Simulation summary

(001) Ruddlesden-Popper Ba2SnO4 surface in I4/mmm, 19.9 Å slab; revPBE (remark: doubtful: it includes the strain energy of another functional's geometry); γ_surf: 0.3 J/m2
(110) zinc-blende InP surface, 10.5 Å slab; PBE+D3(BJ); ionisation energy: 5.2 eV; vs experiment: ionisation energy = 5.68 eV (single crystal, (110) face, photoelectric threshold)
Cd9ZnHg2S12 in Cm; PBE; hole conductivity effective mass (directional harmonic mean): 0.291 m₀
(100) Y2AlSi2 surface in Immm, 8.2 Å slab; PBE; work function φ: 3.7 eV
(001) rock-salt YS surface in Fm-3m, 8.3 Å slab; PET-MAD-S 1.6 (machine-learned potential); γ_surf: 0.6 J/m2
Sb3GaSe4Te2, two-dimensional structure; r2SCAN (remark: doubtful); EA: 4.5 eV
wurtzite GaAs in P63mc, (11-20) surface, 6.0 Å film; PBE+D3 (remark: doubtful: it includes the strain energy of another functional's geometry); γ_surf: 0.7 J/m2; vs experiment: GaAs (zinc-blende, F-43m): surface energy = 0.86 J/m² ((110) face)
(0001) Sn3Bi2 surface in P-3m1, 21.0 Å slab; r2SCAN+SOC (remark: doubtful: it includes the strain energy of another functional's geometry); γ_surf: 0.1 J/m2
ScIn2Ga3N6 in Cm; rev-vdW-DF2; hole conductivity effective mass (directional harmonic mean): 0.454 m₀
(10-10) NaInO2 surface in R-3m, 3.8 Å slab; PBE; mean nearest-neighbor separation: 2.165 angstrom; height difference between the highest and lowest nuclei in the film: 4.045 angstrom; minimum interatomic distance: 2.034 angstrom
WSiC2 in R3m; PBE (remark: without LO-TO splitting); highest phonon wavenumber at q = 0 (without LO–TO splitting): 768 1/cm
(110) Sr surface in Im-3m, 9.9 Å slab; SevenNet-l3i5 (machine-learned potential); γ_surf: 0.1 J/m2
(010) Ta2GeSi3 surface in Amm2, 9.3 Å slab; PBEsol; mean nearest-neighbor separation: 2.638 angstrom; height difference between the highest and lowest nuclei in the film: 7.424 angstrom; minimum interatomic distance: 2.588 angstrom
Ti3MnO8 in P63mc, Ta substituting for Ti, 1 in 6; PBE+U; total magnetic moment per cell: 7 Bohr magnetons; maximum site-projected spin moment: 3.849 Bohr magnetons
CuAl5 in P2/m; PBE; DOS near EF (about ±0.2 eV): 0.389 states/eV per atom
Si2GeSn in P-4m2, Bi substituting for Sn, under +0.75% of biaxial strain in the (001) plane, 1 in 8; PBE; length of lattice vector a: 4.156 angstrom; unit cell dimension c: 5.860 angstrom; mean distance between the dopant and its 4 nearest neighbours: 2.712 angstrom; volumetric strain based on volume per atom: 0.655 %
hexagonal NiSe in P6_3/mmc; LDA; calculated VBM–CBM gap: 0.0 eV
Bi2Sb2Se3Te3 in C2/m, (010) surface, 4.2 Å film; PBEsol; calculated Eg (direct): 1.307 eV
MgZn3Ge4O12 in C2; PBE; formation enthalpy: -1.7 eV/atom
(100) PtNiGeSi surface in Pmn2_1, 3.5 Å slab; PBEsol; DOS near EF (about ±0.2 eV): 0.639 states/eV per atom
Lu6AlGaO12 in R-3; SevenNet-l3i5 (machine-learned potential); G_VRH: 71.99 GPa; VRH-averaged elastic modulus E: 188.4 GPa; elastic stiffness coefficient c11: 282.5 GPa; elastic stiffness coefficient c12: 104.8 GPa; elastic stiffness coefficient c13: 122.1 GPa; elastic stiffness coefficient c33: 221.1 GPa
(11-20) Ga2Al2As3Sb surface in R3m, 4.1 Å slab; PBEsol; EA: 3.8 eV
Zn2SeTe in P3m1, neutral zinc-site vacancy (VZn) (next to 3 Se and 1 Te), cell size N_atoms = 36; PBEsol; mean radial shift ⟨Δr⟩ of the defect's first neighbours (negative if inward): -0.106 angstrom; maximum host-atom displacement: 0.246 angstrom
(110) Si3C2Ge surface in C222_1, 13.7 Å slab; HSE06@PBE; calculated Eg (direct): 1.333 eV
(001) monoclinic ZrO2 surface, 5.2 Å slab; PBE (remark: doubtful: it includes the strain energy of another functional's geometry); γ_surf: 1.1 J/m2; vs experiment: ZrO2 (monoclinic, P21/c): mean surface energy = 3.4 J/m² (surface enthalpy, anhydrous surface, averaged over facets, calorimetry on nanoparticles)
Si3GeO8 in C2; PBEsol; atomic volume: 15 Å³/atom
InAlAs2 in R3m, zinc at the aluminum position (ZnAl) (site 2 of 2), site fraction 1/8; PBEsol; calculated width of the largest electronic gap close to EF: 0.452 eV; calculated energy of the lowest unoccupied state relative to the highest occupied state: 0.000 eV
HfZrGe2O8 in I-4, gallium at the germanium position (GaGe) (site 2 of 2), site fraction 1/4; PBE; calculated width of the largest electronic gap close to EF: 3.871 eV; calculated energy of the lowest unoccupied state relative to the highest occupied state: 0.000 eV
Bi2Te2Se in R-3m, two-dimensional structure, 2-layer stack; LDA; ionisation energy: 5.3 eV
HfTi2N3 in P-3m1; PET-OMat-S (machine-learned potential) (remark: without LO-TO splitting); highest phonon wavenumber at q = 0 (without LO–TO splitting): 542 1/cm
As2Se3 in C2/m, sheet, 2 layers; HSE06; EA: 4.3 eV
ZrPtSi2 in Pmn21; PBE; formation enthalpy: -0.7 eV/atom